Calculated properties

According to r²SCAN+U, ScTiVO4 (P41) has an average volume per atom of 12 Å³/atom. According to r2SCAN, Hf3 N1 Sc1 (Pmn2$_{1}$, #31) has an average volume per atom of 19 Å³/atom. At the r2SCAN level, Ac1 Ga1 N1 (R-3m, #166) shows an average volume per atom of 21 Å³/atom. At the r²SCAN+rVV10 level, S5 Sn4 (I4/m, #87) shows an average volume per atom of 24 Å³/atom. According to optB86b-vdW, As2 Pb3 (R-3m, #166) has an average volume per atom of 29 Å³/atom. According to HSE06, Ba2 Bi2 O5 (P2$_{1}$/c, #14) has an average volume per atom of 19 Å³/atom. According to r²SCAN+D4, C3 Th4 (R-3m, #166) has an average volume per atom of 22 Å³/atom. At the HSE06 level, Ca3Ga3NbSi2O14 (P321) shows an average volume per atom of 12 Å³/atom.